Calculations on CdGeO3(001) surface in No. 15 (film thickness 7.9 Å) with PBEsol yield a surface energy of 1.05 J/m².
With r²SCAN, we obtain for Ni replacing Zn (Ni_Zn) (site 2 of 2) in 4H-ZnS (site fraction 1/16) a lattice constant a of 3.804 Å, a lattice constant c of 12.42 Å, a mean distance from the doped site to its 4 nearest neighbours of 2.278 Å and a change in volume per atom of -0.674 %.
Calculations on Br substituting for F in LaSF in P4/nmm (25% Br) with HSE06 yield a lattice constant a of 4.152 Å, a lattice constant c of 7.275 Å, a mean distance from the doped site to its 12 nearest neighbours of 3.041 Å and a change in volume per atom of 10.06 %.
Calculations on Al2CO in I-42d with LDA yield a hole mass (harmonic mean over directions) of 1.282 m_e.
Calculations on hafnium niobium nickel silicide (HfNbNiSi2) in No. 12 with r²SCAN yield a density of states within about 0.4 eV of the Fermi level of 0.477 states/eV per atom.
Calculations on a (010) slab of La-Y-Pt compound LaYPt2 in No. 38 (film thickness 7.6 Å) with PBEsol yield a work function of 3.19 eV.
With r²SCAN, we obtain for a (11-20) slab of hafnium niobium indium carbide (HfNbInC) in No. 164 (film thickness 8.1 Å) a work function of 3.45 eV.
Calculations on neutral H in an interstitial position (H_i) in Zr-Pb compound Zr5Pb3 in No. 193 (32-atom simulation cell) with vdW-DF-C09 yield a density of states within about 0.4 eV of the Fermi level of 0.766 states/eV per atom.
Calculations on a (001) slab of Ba-Pd-Cu compound Ba3Pd3Cu (with a thickness of about 15 Å, orientation given in the ordered crystal's own axes) with HSEsol+SOC yield a density of states within about 0.2 eV of the Fermi level of 0.275 states/eV per atom.
With PBEsol, we obtain for a (11-20) slab of scandium bismuth sulfide (Sc2BiS) in No. 166 (film thickness 5.7 Å) a surface energy of 1.01 J/m².
Calculations on a (010) slab of Hf-Au compound HfAu5 in No. 65 (film thickness 12.0 Å) with r²SCAN yield a density of states within about 0.2 eV of the Fermi level of 0.482 states/eV per atom.
With PET-MAD-S 1.6 (machine-learned potential), we obtain for CsTlSe2 in I4/mcm a bulk modulus of 20 GPa.
Calculations on the Ni-Ga-Al compound NiGa2Al in No. 63 with PBEsol yield a volume of 14.3 Å³ per atom.
Calculations on a (010) slab of cesium carbide (CsC) in No. 62 (film thickness 9.8 Å) with r²SCAN (remark: doubtful: the cells may differ in a second way, such as a distortion that only some of them made, so their differences needn't come from the stated change) yield an electron affinity of 0.32 eV.
Calculations on a neutral vacant Cu site (Va_Cu) in Zr-Cu-Zn compound ZrCu4Zn in No. 216 (24-atom simulation cell) with r²SCAN yield a mean outward shift of the defect site's first shell of neighbours of -0.070 Å and a largest shift of a host atom of 0.080 Å.
With r²SCAN+D3(BJ)-ATM, we obtain for a neutral vacant Rh site (Va_Rh) (site 1 of 3) in Rh-Sn compound Rh5Sn in No. 65 (36-atom simulation cell) a density of states within about 0.4 eV of the Fermi level of 1.170 states/eV per atom.
Calculations on Sb replacing S (Sb_S) (site 3 of 9) in a sheet of ordered Hf0.6Zr0.4S1.8Te0.2 (site fraction 1/18) with PBEsol yield a work function of 5.41 eV.
Calculations on iron nickel oxide (FeNi2O4) in No. 227 with MS2 yield a calculated band gap of 0.00 eV.
Calculations on a neutral Rh interstitial (Rh_i) in barium rhodium oxide (Ba4RhO) in No. 10 (24-atom simulation cell) with r²SCAN yield a largest shift of a host atom of 0.746 Å.
With SevenNet-0 (machine-learned potential), we obtain for a neutral vacant Ru site (Va_Ru) in ruthenium osmium telluride (RuOsTe4) in No. 10 (24-atom supercell, referenced to the pure elements) a formation energy of 0.78 eV.
Calculations on a neutral vacant Ge site (Va_Ge) (site 1 of 2) in ordered Sn0.125Ge0.25Si0.625 in No. 25 (32-atom supercell, referenced to the pure elements) with PBEsol yield a formation energy of 1.74 eV.
Calculations on a (010) slab of zirconium tantalum silicide (Zr2Ta3Si4) in No. 14 (film thickness 10.2 Å) with r²SCAN+SOC yield a calculated band gap of 0.00 eV.
Calculations on Hg replacing Cd (Hg_Cd) in cesium cadmium bismuth bromide (CsCdBiBr6) in No. 149 (site fraction 1/6) with r²SCAN yield a lattice constant a of 7.322 Å, a lattice constant c of 8.154 Å, a mean distance from the doped site to its 6 nearest neighbours of 2.833 Å and a change in volume per atom of 0.206 %.
Calculations on a neutral vacant Te site (Va_Te) (site 5 of 5) in Hg5CdSeTe5 in No. 1 (24-atom supercell, referenced to the pure elements) with PET-OMAD-S (machine-learned potential) yield a formation energy of 1.24 eV.
With TM, we obtain for a neutral vacant Al site (Va_Al) (next to 8 Pt) in Ru-Rh-Pt-Al compound RuRhPt2Al4 in No. 99 (32-atom supercell, referenced to the pure elements) (remark: doubtful: it includes the strain energy of another functional's geometry) a formation energy of 1.65 eV.
Calculations on Se replacing O (Se_O) in ScRa2SbO6 in No. 225 (16.7% Se-doped) with r²SCAN-L yield a calculated widest gap near the Fermi level of 1.405 eV and a calculated gap between filled and empty levels of 1.405 eV.
Calculations on a neutral vacant Ag site (Va_Ag) in Rh-Ag-Zn compound Rh2AgZn3 in No. 65 (24-atom simulation cell) with WC yield a density of states within about 0.4 eV of the Fermi level of 0.280 states/eV per atom.
Calculations on a neutral Ru-on-La antisite (3-fold site) in CaLa2Ru in C2/m (24-atom cell, from the pure elements) with PBEsol yield a formation energy of 2.09 eV.
Calculations on the (100) surface of Sr2Ca2Bi2S in I4/mmm (5.2 Å film) with HSE06 (remark: doubtful: it includes the strain energy of another functional's geometry) yield a surface energy of 0.44 J/m².
Calculations on hexagonal Laves phase Os2Ce with PBEsol yield a formation energy of -0.17 eV per atom.
With WC, we obtain for a neutral vacant P site (Va_P) (site 5 of 6) in indium gallium aluminum phosphide (In3GaAl2P6) in No. 6 (24-atom simulation cell) (remark: doubtful: the moment doesn't fit the electron count, so bands are partly filled on this k-mesh) a net spin moment of the cell of 0.778 μB and a largest spin moment on one atom of 0.154 μB.
With PBEsol, we obtain for a (101) slab of lanthanum antimonide (La2Sb) in No. 129 (film thickness 8.2 Å) a density of states within about 0.2 eV of the Fermi level of 1.448 states/eV per atom.